First-principles data

Ca₂MgSe₃ in Immm by DFT-r2SCAN → distance to the next valence band 0.00 eV
Pd₂Au₂In in C2/m by DFT-r2SCAN → resistivity times mean free path along worst axis 11.0 ×10⁻¹⁶ Ω m²
Rb₂NaPu₃O₁₂ in R3̄m by DFT-r2SCAN → electron mass (in the ab plane) 1.4 m_e
SrMg₂Al₉ in R3̄m by DFT-r2SCAN → reflectance (450 nm) 78 %, reflectance (550 nm) 77 %, reflectance (633 nm) 77 %, reflectance (650 nm) 77 %
Sr₂Pt₄SnBi₃ in P4̄m2 by r2SCAN+rVV10 → field gradient Vzz (Sr) 0.56 ×10²¹ V/m², field gradient's asymmetry (Sr) 0.53, quadrupole coupling size (Sr) 4.15 MHz, highest NQR line (Sr) 0.675 MHz, field gradient Vzz (Sn) -9.11 ×10²¹ V/m², field gradient's asymmetry (Sn) 0.00
Au₅Si in P1 by DFT-r2SCAN → elastic constant (C44) 20.6 GPa, elastic constant (C55) 21.1 GPa, elastic constant (C66) 27.4 GPa, elastic constant (C14) 0.3 GPa, elastic constant (C15) 8.6 GPa, elastic constant (C16) 20.6 GPa
Li₃Cu₄F₁₂ in Im3̄ by DFT-r2SCAN → permittivity at 633 nm (ε1) 1.4, permittivity at 633 nm (ε2) 0.21
ScTi₃Rh₁₂ in P4/mmm by DFT-r2SCAN → volume 14 Å³/atom